Simulation summary

Crystal  Symmetry  System  Method  Remark  Result
CeRh2P2  P4/nmm  -  r2SCAN  -  average volume per atom 16.5 Å^3/atom
ordered Ga0.5Al0.5F3  R-3, rhombohedral  F self-interstitial (F_{i}), in the growth limit that most favours this defect  r2SCAN with HSE06 band edges  -  defect formation energy ΔH_D,q (q = +1, E_F = E_V) 1.20 eV; defect formation energy ΔH_D,q (q = 0, E_F = E_V) 2.65 eV; defect formation energy ΔH_D,q (q = -1, E_F = E_V) 6.87 eV
Cu2CdSiSe3S  Cm, monoclinic  (11-2) face, outermost layer Cu, subsurface S, from the bulk band edges  HSE06  -  valence band maximum below the vacuum level 5.78 eV
InSnS2Br  P21/m, monoclinic  -  HSE06  -  computed energy band gap of an isolated layer 2.51 eV
Mg2CdO3  P-3m1, trigonal  (10-11) face, outermost layer half a plane of O, subsurface Mg, O and Mg, from the bulk band edges  r2SCAN  -  valence band maximum below the vacuum level 5.84 eV
Zn4P6N12Se  I-43m, cubic  (110) face, outermost layer half a plane of P, subsurface 2 N  r2SCAN  -  E − E_VBM of occupied surface states 1.19 eV; bulk CBM minus lowest unoccupied surface-state energy 2.30 eV; isotropic surface stress f (tensile positive) 3.9 N/m
KHfS2F  P21/m, monoclinic  Al dopant on a Hf site (Al_{Hf})  DD-RSH-CAM  -  trap level E_t − E_v (3+/1+) 1.29 eV; trap depth E_c − E_t (3+/1+) 2.41 eV; trap level E_t − E_v (1+/1-) 1.57 eV; trap depth E_c − E_t (1+/1-) 2.13 eV
ZnIn2Se2S2  P1, triclinic  N dopant on a Se site (N_{Se}), site 1a: 0.13 0.64 0.73  r2SCAN+rVV10 with HSE06 band edges  -  trap level E_t − E_v (0/1-) 1.03 eV; trap depth E_c − E_t (0/1-) 1.15 eV
Li3RhH6  Pnma  (001) surface, ending in H over Li, 2 H and Rh, from the bulk band edges  r2SCAN  -  CBM depth below vacuum 2.99 eV
calcium oxalate  Pmna, orthorhombic  (301) face, outermost layer CaCO2, subsurface CO2  r2SCAN  -  surface relaxation Δz of the outer Ca atoms (relative to the slab center, outward positive) -0.11 Å; surface relaxation Δz of the outer C atoms (relative to the slab center, outward positive) -0.09 Å
CaPt3Ga2  P6/mmm  (10-10) surface, ending in half a plane of Ga over CaPt  r2SCAN  -  work function φ 4.04 eV
NbSe5  Cmcm  (041) surface, ending in Se over Se, Se, Nb, Se, 2 Se, Se and 2 Se  r2SCAN+rVV10  -  work function φ 4.50 eV
Y4Ga2O9  P21/c  Cl on O's site, site 4e at 0.19 0.01 0.61  r2SCAN with HSE06 band edges  -  ZPL position for hole capture by a center of charge -1 3.78 eV; Franck–Condon relaxation energy on hole trapping by the -1 charge state 1.70 eV; ⟨ħω⟩ (h⁺ capture, initial q = -1) 47 meV; classical NMP hole-capture barrier (initial charge state -1) 0.63 eV; luminescence peak if a centre of charge -1 captures a hole radiatively 2.07 eV; PL band width W(300 K) for hole capture by the -1 state 0.78 eV
Cd3TeS2  Fdd2, orthorhombic  Te monovacancy (V_{Te})  r2SCAN+rVV10 with HSE06 band edges  further charges may be stable  trap level E_t − E_v (2+/0) 0.86 eV; trap depth E_c − E_t (2+/0) 0.81 eV
Cu3MgFe2O8  R-3m, rhombohedral  (10-11) face, outermost layer Cu, subsurface Fe  r2SCAN  -  work function φ 5.09 eV
BaSm2PtO5  P4/mbm  Sm-on-Pt antisite defect, at the defect's most favorable μ limit  r2SCAN with HSE06 band edges  -  defect formation energy ΔH_D,q (q = +1, E_F = E_V) 1.21 eV; defect formation energy ΔH_D,q (q = 0, E_F = E_V) 3.91 eV; defect formation energy ΔH_D,q (q = -1, E_F = E_V) 7.16 eV
ordered Hf0.25Zr0.75N  Pm-3m, cubic  (210) face, outermost layer half a plane of Zr2N2, subsurface HfZrN2  r2SCAN  -  average surface formation energy 2.36 J m-2; average isotropic surface stress (positive = tensile) 2.0 N/m
K(IF5)2(HF2)  I4/mcm, tetragonal  neutral F monovacancy (V_{F}), Wyckoff position 8h (0.29, 0.79, 0), in the F-rich limit  r2SCAN  -  defect formation energy (no ionic relaxation) 3.47 eV; total magnetic moment change ΔM 1 Bohr magnetons
ordered Hf0.25Zr0.75O2  I-42m, tetragonal  Nb dopant on a Hf site (Nb_{Hf})  HSE06  -  PL band width W(300 K) for hole capture by the 0 state 0.69 eV
ordered CdSnSb0.5P1.5  C2, monoclinic  (20-1) face, outermost layer half a plane of P, subsurface Sn and, on the other side, outermost layer half a plane of P, subsurface Cd  r2SCAN+rVV10  -  average surface formation energy 0.79 J m-2; E − E_VBM of occupied surface states 0.17 eV; average isotropic surface stress (positive = tensile) 0.2 N/m
LaPtSn3  Cmmm, orthorhombic  (001) face, outermost layer half a plane of LaSn, subsurface PtSn2  r2SCAN  -  surface relaxation Δz of the outer La atoms (relative to the slab center, outward positive) -0.41 Å; surface relaxation Δz of the outer Sn atoms (relative to the slab center, outward positive) 0.09 Å
bismuth tetratitanate  C2/m, monoclinic  (010) face, outermost layer Bi2Ti4O11, subsurface Bi2Ti4O11, from the bulk band edges  r2SCAN  -  valence band maximum below the vacuum level 6.20 eV
CuBSeS  I212121, orthorhombic  (110) face, outermost layer Se, subsurface CuB and, on the other side, outermost layer S, subsurface CuB  r2SCAN  -  average surface formation energy 0.31 J m-2; bulk CBM minus lowest unoccupied surface-state energy 0.51 eV; average isotropic surface stress (positive = tensile) 1.5 N/m
InBr2Cl  C2, monoclinic  -  HSE06  -  computed energy band gap of an isolated layer 4.47 eV